DFT results

Q: What does BEEF-vdW give for a neutral N-on-C antisite in Ti3CrCN3 (R3m) (32-atom cell, from the pure elements) (remark: doubtful: it includes the strain energy of another functional's geometry)?
A: The formation energy is -1.58 eV.

Task: estimate the revTPSS result for a neutral Rh monovacancy in RuRh3 (Pm-3m) (supercell size: 32 atoms, chemical potential limit: Rh-rich) (remark: doubtful: it includes the strain energy of another functional's geometry).
Answer: formation energy 2.74 eV

Task: estimate the HSE06 result for a neutral Zn-on-Au antisite defect (8-fold site) in SrAu4Zn6 (P-6m2) (33-atom host supercell, chemical potentials taken from the elemental phases) (remark: doubtful: it includes the strain energy of another functional's geometry).
Answer: formation energy 0.59 eV

Task: estimate the r²SCAN result for a neutral In-on-Cu antisite in TiPdCuIn (F-43m) (32-atom cell, from the pure elements).
Answer: formation energy 0.68 eV

Q: What does BEEF-vdW give for a neutral Ir-on-Ti antisite (next to 5 Ir and 7 Ti) in Ti4Ir3 (P63/m) (28-atom cell, Ti-rich) (remark: doubtful: it includes the strain energy of another functional's geometry)?
A: The formation energy is 1.21 eV.

Q: What does PET-MAD-S 1.6+D3(BJ) (machine-learned potential) give for a neutral Sn monovacancy in MgSnO2 (Aem2) (32-atom host supercell, chemical potentials taken from the elemental phases)?
A: The formation energy is 0.44 eV.

Task: estimate the MACE-MPA-0 (machine-learned potential) result for the neutral C interstitial in MgTi2Pt2 (P4/mbm) (30-atom host supercell, chemical potentials taken from the elemental phases).
Answer: formation energy 0.44 eV

Task: estimate the r²SCAN+rVV10 result for a neutral Al monovacancy (site 1 of 3) in Y2Pt3AuAl4 (P-4m2) (30-atom host supercell, chemical potentials taken from the elemental phases).
Answer: formation energy 2.64 eV

Task: estimate the r²SCAN+SOC result for a neutral C monovacancy (next to 1 Hf, 3 W and 2 Zr) in HfZrW2C4 (C2/m) (32-atom host supercell, chemical potentials taken from the elemental phases) (remark: doubtful: it includes the strain energy of another functional's geometry).
Answer: formation energy 0.45 eV

Q: What does r²SCAN give for the neutral H interstitial in SrZrCu10 (Pmmm) (24-atom host supercell, chemical potentials taken from the elemental phases)?
A: The formation energy is -0.25 eV.

Task: estimate the HSE06 result for the neutral H interstitial in Hf4PdCu (P4/mmm) (54-atom host supercell, chemical potentials taken from the elemental phases) (remark: doubtful: it includes the strain energy of another functional's geometry).
Answer: formation energy -0.76 eV

Task: estimate the PET-MAD-S 1.6 (machine-learned potential) result for a neutral Mg-on-Cd antisite defect (site 3 of 4) in MgCd2SeTe2 (Cm) (36-atom host supercell, chemical potentials taken from the elemental phases).
Answer: formation energy -1.19 eV